- amorphous In-Ga oxide (In:Ga = 1:5), Ga atom (bonded to 6 O at 1.93 to 2.06 Å), defect-free, quenched sample 2: r²SCAN (remark: such values missed their lab check; a learned potential made the glass) quadrupole coupling C_Q of ⁷¹Ga -4.3 MHz, field-gradient asymmetry η 0.74
- one Ru atom filling a single Co vacancy 4.1 Å beneath the Al/Co-terminated (110) facet of CoAl: rev-vdW-DF2 (remark: this method missed its lab check on pure metals) substitution energy (Ru taken from solid Ru, Co returned to ferromagnetic solid Co) -0.07 eV
- the reaction BOC(CH3)(CHC(CH3)(O))* → acac* + B* on Mo(110), acac: acetylacetonate: rev-vdW-DF2 B-O distance in the transition state (breaking bond) 2.14 Å, magnitude of the transition state's imaginary frequency (rigid slab) 260 cm-1, net Bader charge on the adsorbate in the transition state -1.89 e, zero-point correction to the forward barrier -0.03 eV
- monoclinic ZrO2 (P21/c), Si on Zr's site next to a vacancy of Zr, in the lowest form on its migration path: r²SCAN (remark: a rival form or path lies close; not checked against measurements) lowest principal value of the elastic dipole (positive if it expands the crystal) (charge -4, Fermi level at the valence band top) 4.2 eV, middle principal value of the elastic dipole (positive if it expands the crystal) (charge -4, Fermi level at the valence band top) 5.9 eV, highest principal value of the elastic dipole (positive if it expands the crystal) (charge -4, Fermi level at the valence band top) 21.6 eV
- wurtzite AlN (P63mc), interstitial O, charge -1, spin 1/2, about Cs symmetry, nucleus: Al with 4 N at 1.91 to 1.96 Å and 1 O at 1.95 Å, 1.91 Å from the atom with the most spin, mean of 2 alike: HSE06 (remark: this charge is never the stable one; the isotropic part lacks core polarization) principal ²⁷Al hyperfine value (smallest in size) -7.01 MHz, principal ²⁷Al hyperfine value (middle in size) -14.0 MHz, principal ²⁷Al hyperfine value (largest in size) -14.3 MHz
- F on O's site in amorphous InGaZnO4, at an O site originally bonded to Ga at 1.89 Å, Zn at 2.02 Å, In at 2.18 Å: HISS (remark: a learned potential made the glass; not checked against measurements; one site in one model) transition level below conduction band (+1/-1) -1.01 eV
- step in which adsorbed Al(CH3)3Cl and adsorbed Rh(PF3)2 react to give adsorbed Rh(CH3)(PF3)2 and adsorbed Al(CH3)2Cl on Al/Rh-terminated RhAl(110): harmonic transition-state theory on RPBE//rev-vdW-DF2 (remark: only an estimate, as no saddle converged; further bonds break past the saddle) log10 of the backward rate constant in s⁻¹ (300 °C, per site at unit coverages) -0.9
- Pb2ZrTiO6 (R3m), W on Pb's site, on the 3a site with 9 O neighbours at a mean 2.77 Å: DD-RSH-CAM (remark: spin-orbit coupling matters here, and is left out; less sure for a partly filled d or f shell) transition level above valence band (+2/0) 3.16 eV, transition level below conduction band (+2/0) 1.23 eV, transition level above valence band (0/-3) 3.27 eV, transition level below conduction band (0/-3) 1.11 eV, transition level above valence band (-3/-4) 4.03 eV, transition level below conduction band (-3/-4) 0.36 eV
- Ruddlesden-Popper Sr2HfO4, (001) film at 0% biaxial strain, space group P42/ncm, the ideal Ruddlesden-Popper cell's axes a ≤ b: LDA (remark: the same calculation in r2SCAN+rVV10 missed its lab check; r2SCAN+rVV10 missed a lab check of how strain shifts anatase's soft mode) soft-mode frequency along a 167 cm-1, soft-mode frequency along b 167 cm-1, soft-mode frequency along c 163 cm-1, soft-mode share of the ionic permittivity along a 0.15, soft-mode share of the ionic permittivity along b 0.15, soft-mode share of the ionic permittivity along c 0.21
- the reaction SiHI2* → SiHI* + I* on Si-terminated MnP-type RhSi(011) (axes b < a < c): r2SCAN+rVV10//rev-vdW-DF2 (remark: not checked against measurements) reaction energy (each species adsorbed separately) -0.26 eV
- bare monoclinic HfO2(-111), surface Hf atom (bonded to 6 O, and to Cl of the adsorbate; 1.2 Å below the adsorbate-free surface's top heavy atom; one of 5 alike) beside reacted Si2Cl6 (split into Cl4Si2 (on Hf and O) and 2 × Cl (on Hf)), coverage 0.76 per nm²: PBEsol ΔSCF on r2SCAN+rVV10 geometries (remark: its lab check passed, but had no case like this; its calibration, in a metal, may not carry over; other products may be lower; less sure for a transition metal in a compound) core-level Hf 4f7/2 binding energy (from the vacuum level of the adsorbate-free surface, calibrated to one measured line) 21.36 eV
- polar o-Hf0.5Zr0.5O2 with 6.25% of the cations replaced by Si, clamped to the polar phase's (001) plane at +1% biaxial strain, in its own lowest orientation, one quasi-random Hf15Zr15Si2O64 cell: r2SCAN+rVV10 (remark: not checked against measurements) calculated band gap (counting any defect levels) 4.51 eV
- PH2* → PH* + H* on the Si-terminated tetragonal MoSi2(112) surface: harmonic transition-state theory on r2SCAN+rVV10//rev-vdW-DF2 (remark: the same calculation in rev-vdW-DF2 missed its lab check on barriers) log10 of the forward rate constant in s⁻¹ (200 °C) 6.8, log10 of the forward rate constant in s⁻¹ (300 °C) 7.7, log10 of the forward rate constant in s⁻¹ (400 °C) 8.4, log10 of the backward rate constant in s⁻¹ (300 °C, per site at unit coverages) 3.5
- non-crystalline In-Zn oxide of metal composition In:Zn = 1:5, In atom (bonded to 5 O; 3.13 Å from the defect) at interstitial H (charge +1; as a hydroxyl; nearest metals Zn at 2.4 Å, Zn at 2.4 Å, Zn at 2.6 Å, Zn at 2.7 Å and Zn at 2.7 Å): LAK on r2SCAN geometries (remark: such values missed their lab check, which had only other elements; a learned potential made the glass) quadrupole coupling C_Q of ¹¹⁵In 167 MHz
- O-site N in amorphous In-Zn mixed oxide ([In]:[Zn] = 1:3), at an O site originally bonded to Zn at 1.95 Å, Zn at 1.98 Å, Zn at 2.01 Å, In at 2.22 Å: HSE06 (relaxed in HSE06) (remark: a learned potential made the glass; not checked against measurements, and a related check on crystals missed; one site in one model) transition level below conduction band (+1/0) 0.97 eV, transition level below conduction band (0/-1) 1.13 eV, transition level above valence band (+1/-1) 0.97 eV, transition level above valence band (+1/0) 1.05 eV, transition level above valence band (0/-1) 0.89 eV
- the aqueous conversion of [YF3(OH)(H2O)2]⁻ (distorted octahedral, singlet) to [YF3(OH)(H2O)3]⁻ (capped trigonal prismatic, singlet), balanced by liquid water: r2SCAN-D4/SMD//B3LYP-D4 with no outer waters (remark: not checked against measurements) standard Gibbs energy change at 25 °C 16.3 kJ/mol